| Crystal | Space group | Case | Functional | Average volume per atom [Å^3/atom] |
|---|---|---|---|---|
| Ag2CdSe2SiTe2 | Fmm2 | biaxial ε∥ = +1%, (001) plane | r²SCAN | 28.7 |
| Ge4MnNi | P4/mmm | - | r²SCAN | 15.8 |
| Bi3SbTe6 | R-3m | external pressure of 6 GPa | rev-vdW-DF2 | 30.4 |
| Ga2Ir3Ni | P-3m1 | - | GGA-PBEsol | 13.2 |